Calculated properties

With DFT (LDA), we obtain for the (11-20) surface plane of ordered Ba0.5Ca0.5As in P-6m2 (14.2 Å film) (remark: doubtful: it includes the strain energy of another functional's geometry) a specific surface energy of 0.8 J/m². With OFR2, we obtain for Ni11AsSi4 in P4/mmm (middle pair) a DOS near E_F (about ±0.4 eV) of 0.671 states/eV per atom. With r2SCAN+SOC, we obtain for a substitutional sulfur impurity at the antimony site (site 3 of 4) in In5Ga2Sb7 in I-4m2 (1 in 14) (remark: doubtful: it includes the strain energy of another functional's geometry) a substitutional energy of -0.1 eV. Calculations on the (1 0 0) surface plane of WTi3C4 in I4/mmm (4.3 Å film) with HSE12s (remark: doubtful) yield a DOS near E_F (about ±0.2 eV) of 0.265 states/eV per atom. With DFT (PBEsol), we obtain for the (110) surface of Ta5Nb3 in P4/mmm (4.6 Å film) a specific surface energy of 2.5 J/m². With DFT (LDA), we obtain for a sheet of Sb6S4Te5 in C2/m (2 layers) an electron affinity (EA) of 4.8 eV. Calculations on a substitutional bismuth impurity at the sulfur site (6-fold site) in RaMg2S3 in Immm (1 in 27) with hybrid DFT (HSE06) yield a calculated largest energy gap near the Fermi level of 0.969 eV, a calculated E_LUMO − E_HOMO of 0.948 eV, a total spin magnetic moment of the cell of 1 μB and a maximum site-projected spin moment of 0.323 μB. With hybrid DFT (HSE06), we obtain for a substitutional silicon impurity at the germanium site in Sr3GeO5 in I4/mcm (1 in 4) a substitutional energy of -3.9 eV. Calculations on a substitutional lead impurity at the iridium site in TaIrSi in Pnma (1 in 8) with DFT (LDA) (remark: doubtful: it includes the strain energy of another functional's geometry) yield a substitutional energy of 6.2 eV. With vdW-DF3-opt2, we obtain for MgZn2F6 in P-31m a calculated direct band gap of 4.784 eV. Calculations on the (1 0 0) surface plane of HfTi2C in Cmmm (9.2 Å film) with PET-MAD-S 1.6 (machine-learned potential) yield a specific surface energy of 2.1 J/m². With DFT (PBEsol), we obtain for ZrSnO4 in I-4m2 a volume per atom of 14 Å³ per atom.